r²SCAN gives D024 HfPt3 a shear elastic modulus of 114 GPa and a Young's modulus of elasticity of 296 GPa.
r2SCAN+rVV10 gives orthorhombic Ba4 K1 Sb3 in #62 a net magnetic moment μ of 0.0 μ_B/atom.
r²SCAN predicts that the (121) surface of SmScS3 in Pnma has a surface energy γ of 0.8 J/m².
r²SCAN gives rhombohedral Ag1 C1 Ti2(0001) in #166 (remark: on the first side of (0001), next to Ag) a r2SCAN H2O* dissociation barrier of 1.57 eV, an energy barrier for dissociating gaseous H2O on the surface (r²SCAN) of 1.29 eV and an E_TS(H2O dissociation, r²SCAN) of 1.29 eV.
r2SCAN+rVV10 gives tetragonal N2 Rb1 V1 in #122 a net magnetic moment μ of 0.0 μ_B/atom.
r2SCAN+rVV10 predicts that monoclinic As8 In22 Si1 Tc1 Te24 in #8 has a net magnetic moment μ of 0.0 μ_B/atom.
r²SCAN gives orthorhombic Mo1 Nb1 O4 in #60 a bulk modulus of 242 GPa.
r²SCAN gives tetragonal Ge1 S4 Si1 in #82 a hydrogenic acceptor binding energy of 365.2 meV, an effective Bohr radius of a hydrogenic acceptor of 2.7 Å, an ionisation energy of a hydrogen-like donor of 294.5 meV, an effective Bohr radius of a hydrogenic donor of 3.3 Å and an effective static dielectric constant seen by a point charge of 7.6.
r²SCAN gives rhombohedral Ba1 S2 Th1(10-14) in #166 a surface energy γ of 0.6 J/m².
r²SCAN predicts that orthorhombic Co5 Mn1 Pt4(100) in #63 has a surface energy γ of 2.0 J/m².
r²SCAN predicts that triclinic Cu7 Ge4 Mn4 P1 Se15 Sr1 in #1 has a shear elastic modulus of 19 GPa and a Young's modulus of elasticity of 52 GPa.
G0W0 with the Bethe-Salpeter equation (from r2SCAN) gives rhombohedral As3 In1 O9 in #166 a calculated G0W0+BSE optical gap of 4.47 eV and a calculated binding energy of the exciton associated with the optical gap of 0.34 eV.
r²SCAN predicts that tetragonal Al20 Ni11 Ru11 Te2 in #115 has an energy relative to competing phases of 37 meV per atom and a total DOS at the Fermi energy of 0.24 per eV per atom.
r²SCAN predicts that orthorhombic Co1 Hf1 Si1 in #62 has a volumetric mass density of 10.25 g cm⁻³, an energy relative to competing phases of -50 meV per atom, an E_coh per atom of 6.06 eV per atom and a total DOS at the Fermi energy of 0.40 per eV per atom.
r2SCAN+rVV10 gives monoclinic Ga3 Li3 Se4 Si1 Te4(110) in #3 a surface energy γ of 0.5 J/m².
HSE gives monoclinic Ba1 Ca1 O4 in #12 a net magnetic moment μ of 0.0 μ_B/atom.
HSE gives ZnO in F-43m a calculated minimum vertical gap between the valence and conduction bands of 2.42 eV. As measured, it has a band gap of 3.27 eV (zinc blende).
r2SCAN+rVV10 gives triclinic Au2 S3 Si1 in #2 a volume of 23 Å³ per atom.
r²SCAN predicts that Ir2PtGe7 in I4/mmm has an E_f of -0.2 eV per atom.
r2SCAN+rVV10 predicts that rhombohedral Ag1 O4 Pt2 in #166 has a volume of 13 Å³ per atom.
HSE predicts that monoclinic Cu2 Li1 O4 Ta1 in #15 has a volume of 12 Å³ per atom.
r²SCAN gives monoclinic Hf1 Mg1 S3 in #12 a calculated minimum vertical gap between the valence and conduction bands of 2.24 eV.
r²SCAN gives monoclinic Hf5 N8 Ti2 in #12 a volume of 12 Å³ per atom.
r2SCAN+rVV10 predicts that monoclinic Ag12 Cd12 Ga11 Gd1 Te36 in #8 has an E_f of -0.4 eV per atom.